diamond cubic elemental silicon, substitutional technetium atom, charge +1, spin 1, about Td symmetry, nucleus: Tc with 4 Si at 2.41 to 2.42 Å, part of the defect and with the most spin / DD-PBE0 on HSE06 geometries (remark: transition-metal guests' couplings missed their lab check; not fully relaxed; the orbital term is left out, and may be large) / isotropic ⁹⁹Tc hyperfine coupling a: -122 MHz / axial ⁹⁹Tc hyperfine coupling b (A∥ = a + 2b): 0.00 MHz